Computed values

r²SCAN predicts that Ti5Fe4Co (P4/mmm) has a closest Ti–Fe contact distance of 2.55 Å and a closest Ti–Co contact distance of 2.59 Å. r²SCAN gives Ba3Co4Ga4 (I-42m, no. 121) a shortest Co–Co distance of 2.36 Å, a closest Co–Ga contact distance of 2.54 Å and a closest Ba–Ga contact distance of 3.22 Å. r²SCAN predicts that TiIr4Zn2Ga (P4/mmm) has a closest Ir–Ga contact distance of 2.61 Å, a closest Ir–Zn contact distance of 2.61 Å and a closest Ti–Ir contact distance of 2.63 Å. r2SCAN+rVV10 gives La5SnBi4 (I4/m, no. 87) a closest La–Bi contact distance of 3.30 Å and a closest La–Sn contact distance of 3.30 Å.